Calculated properties

HSE03 predicts that Ni3In (P63/mmc) has an electronic density of states near the Fermi level (within about 0.4 eV) of 0.405 states/eV per atom and a largest on-site spin moment of 0.663 μ_B.

r²SCAN predicts that BaRh2In (R-3m) has an electronic density of states near the Fermi level (within about 0.4 eV) of 0.673 states/eV per atom.

MACE-MPA-0 (machine-learned potential) predicts that Mg2ZnHgSe4 (Cm) has a bulk modulus B of 46 GPa.

sX-LDA gives a (100) film of ordered Cd0.6Zn0.4S (~8 Å thick ({110} of the parent cubic lattice), outermost S replaced by O) a calculated band-gap energy of 1.74 eV.

LDA predicts that In3GaTeSe3 (Pm) (remark: doubtful: it includes the strain energy of another functional's geometry) has a mixing energy relative to In3GaSe4 and In3GaTe4 in the R3m structure of 16.77 meV atom⁻¹.

PBEsol gives Ba3RaTe4 (Pm-3m) an average volume per atom of 42.8 Å3/atom.

HSE06 predicts that P substituting for O (3-fold site) in Zn2WO4 (C2/c) (1 in 16) (remark: doubtful: it includes the strain energy of another functional's geometry) has an energy of substitution of 5.41 eV.

r²SCAN predicts that a (110) film of SrMgLaIn (film thickness ~14 Å) has an electronic density of states near the Fermi level (within about 0.2 eV) of 0.840 states/eV per atom.

rev-vdW-DF2 gives the (001) surface of PdAu2Sn2 (C2/c) (13.1 Å thick) a work function φ of 4.78 eV.

PBEsol gives VMnCoPt (P-1) (remark: doubtful) a bulk modulus B of 239 GPa.

N12 predicts that a silver dopant on a platinum site in PtPdGe4 (R-3m) (site fraction 1/4) has an electronic density of states near the Fermi level (within about 0.4 eV) of 0.424 states/eV per atom.

PBEsol+SOC gives the (001) surface of K2UO4 (I4/mmm) (19.8 Å thick) (remark: doubtful: it includes the strain energy of another functional's geometry) a surface energy γ of 0.21 J/m².